Calculated properties

compound & space group & system & method & remark & result \\
\hline
orthorhombic Ni$_{4}$AuCuSn$_{2}$ & #38 & - & DFT-PBEsol & - & heat of formation -0.14 eV/atom \\
MgAl2ZrO6 & P4/mmm & - & MACE-MPA-0 (machine-learned potential) & - & Hill-averaged shear modulus G$_{H}$ 122.7 GPa; Young's modulus (Voigt–Reuss–Hill average) 303.5 GPa; elastic stiffness c11 359.1 GPa; elastic stiffness c12 98.16 GPa; elastic stiffness c13 110.6 GPa; elastic stiffness c33 372.2 GPa \\
NiO (nickel(II) oxide) & - & atomically thin sheet & DFT-PBEsol & - & net spin moment 0.53 μB/atom \\
CoClBr & - & atomically thin sheet & DFT-PBEsol & doubtful & electron work function 5.72 eV \\